DFT (LDA) gives Ga on the Zn site (site 2 of 5) in MgS₃Te₃Zn₅ in Pm (1/10 substitution) (remark: doubtful: it includes the strain energy of another functional's geometry) a substitution energy E_sub of 0.94 eV.

DFT-PBE gives Ni on the Be site in antifluorite BBe₂ (1/32 substitution) (remark: doubtful) a substitution energy E_sub of -0.30 eV.

DFT-r2SCAN gives Te on the Br site in BrHSr in P4/nmm (1/16 substitution) a substitution energy E_sub of 3.15 eV.

WC predicts that Au substituting for Be in BeBr2 in P3121 (1 in 9) (remark: doubtful: it includes the strain energy of another functional's geometry) has a substitution energy E_sub of 3.44 eV.

DFT-PBE predicts that Ga on the Al site in AlAu₂Mg in P6₃/mmc (1/8 substitution) has a substitution energy E_sub of 0.32 eV.

TPSS gives S substituting for P in ZrRuP in Pnma (1 in 8) (remark: doubtful: it includes the strain energy of another functional's geometry) a substitution energy E_sub of 0.80 eV.

DFT-r2SCAN predicts that Hf substituting for Nb (site 1 of 2) in Ta3Nb2VC3 in P3m1 (1 in 8) has a substitution energy E_sub of -0.10 eV.

DFT (LDA) predicts that Al on the Ge site in ordered Ge₁.₅Si₁.₅N₄ in R3 (1/6 substitution) has a substitution energy E_sub of -1.23 eV.

MACE-MPA-0+D3(BJ) (machine-learned potential) predicts that Ge on the In site in AlInO₃ in R32 (1/8 substitution) has a substitution energy E_sub of 0.33 eV.

PBE+D3(BJ) predicts that Ti on the Bi site in tetragonal BiIO (1/8 substitution) has a substitution energy E_sub of -2.01 eV.

DFT-PBE predicts that Sn on the Al site in ordered Ga₀.₇₅Al₀.₂₅As in P3m1 (1/4 substitution) has a substitution energy E_sub of 1.40 eV.

SevenNet-l3i5 (machine-learned potential) gives Al substituting for Si in 3C-SiC in F-43m (1 in 16) a substitution energy E_sub of 0.64 eV.

DFT-PBEsol predicts that Sb on the Ge site (site 2 of 2) in ordered Ge₀.₇₅Si₀.₂₅O₂ in C2 (1/6 substitution) has a substitution energy E_sub of 2.37 eV.

LAK gives Sn on the In site in cubic InN (1/16 substitution) (remark: doubtful: it includes the strain energy of another functional's geometry) a substitution energy E_sub of 0.40 eV.

PET-OMat-S (machine-learned potential) predicts that P on the Se site in ordered SnS₁.₅Se₀.₅ in Ima2 (1/4 substitution) has a substitution energy E_sub of 1.61 eV.

DFT (LDA) gives Au on the Co site in Co₂NiRuSi₈ in P4/mmm (1/4 substitution) (remark: doubtful: it includes the strain energy of another functional's geometry) a substitution energy E_sub of 1.96 eV.